DFT results

BaInOsO₆ in P312 was studied in r2SCAN shifted to the HSE06 gap, where its calculated absorption onset relative to the band gap equals 0.15 eV, its direct absorption onset at α = 10 μm⁻¹ equals 1.64 eV, its absorption coefficient at 589 nm from direct transitions equals 11 per μm and its ideal PCE at 0.5 μm absorber thickness (direct transitions only) equals 25.4 %.
Within r2SCAN+rVV10, Sr₃Al₂Bi₄ in C2/c is found to have a shear modulus μ of 19.8 GPa, a Young's modulus of 50.0 GPa, a Poisson's ratio σ of 0.26, a density ρ of 6.21 g cm⁻³, a bulk modulus B of 34.5 GPa and an A^U of 0.44.
Within r2SCAN meta-GGA, BaNiCuAl₅ in Imm2 is found to have a shear modulus μ of 59.5 GPa, a Young's modulus of 141 GPa, a Poisson's ratio σ of 0.19, a density ρ of 4.43 g cm⁻³, a bulk modulus B of 74.4 GPa and an A^U of 0.17.
CaOs₂O₆ in P3̄1m was studied in r2SCAN meta-GGA, where its average volume per atom equals 13 Å³/atom.
Within r2SCAN meta-GGA, HfCr2Al4 in I4/mmm is found to have a 5d-projected local density of states at the Fermi level per eV per hafnium atom of 0.43, a 3d-projected local density of states at the Fermi level per eV per chromium atom of 0.20 and a 3p-projected local density of states at the Fermi level per eV per aluminum atom of 0.051.
Ir₂B₃ in P6₃/mmc was studied in r2SCAN meta-GGA, where its Ir 5d electron count per atom (filled states) equals 7.7, its iridium 5d band centre (filled states only, Fermi level at zero) equals -4.81 eV, its B 2p electron count per atom (filled states) equals 2.4 and its boron 2p band centre (filled states only, Fermi level at zero) equals -5.96 eV.
La₂Sc₂CBi₂ in I4/mmm was studied in r2SCAN+rVV10, where its resistivity–mean free path product along the worst axis equals 29.6 ×10⁻¹⁶ Ω m² and its current spin polarization equals 8 %.
Within r2SCAN+rVV10, Ba8P5 in C2/m is found to have a resistivity–mean free path product along the worst axis of 500 ×10⁻¹⁶ Ω m² and a current spin polarization of 49 %.
C₁₂H₁₇NO₄S in P2₁ was studied in r2SCAN+rVV10, where its elastic stiffness C44 equals 8.3 GPa, its elastic stiffness C55 equals 6.8 GPa, its elastic stiffness C66 equals 1.9 GPa, its elastic stiffness C15 equals 5.3 GPa, its elastic stiffness C25 equals 1.4 GPa and its elastic stiffness C35 equals 1.4 GPa.
BaNi₂V₂O₈ in R3̄ was studied in r2SCAN+U, where its ab-plane hole mass equals 2.3 m0.
Within r2SCAN meta-GGA, Ca₃Au₉Si₂ in Pnnm is found to have a density of states at the Fermi level of 0.33 per eV per atom.
Within r2SCAN+U, Ca₂NiSbO₆ in P2₁/m is found to have a 3d-projected local density of states at the Fermi level per eV per calcium atom of 0.005, a 3d-projected local density of states at the Fermi level per eV per nickel atom of 0.090, a 5s-projected local density of states at the Fermi level per eV per antimony atom of 0.001, a 5p-projected local density of states at the Fermi level per eV per antimony atom of 0.002 and a 2p-projected local density of states at the Fermi level per eV per oxygen atom of 0.060.
Within r2SCAN meta-GGA, CrPt9In2 in P4/mmm is found to have a net spin moment of 0.0 μB/atom.
Within r2SCAN meta-GGA, Y₂Ga₃Al₃ in R3̄m is found to have a 4d-projected local density of states at the Fermi level per eV per yttrium atom of 0.39, a 4s-projected local density of states at the Fermi level per eV per gallium atom of 0.089, a 4p-projected local density of states at the Fermi level per eV per gallium atom of 0.20 and a 3p-projected local density of states at the Fermi level per eV per aluminum atom of 0.19.
Within r2SCAN meta-GGA, ZrNbGa6 in P4/mmm is found to have a Ga 4p electron count per atom (filled states) of 2.0 and a gallium 4p band centre (filled states only, Fermi level at zero) of -3.92 eV.
Within r2SCAN meta-GGA, Y₅Ge₃ in I4/mcm is found to have a saturation magnetic polarisation Js of 0.051 T and a spin polarisation at the Fermi level of 63 %.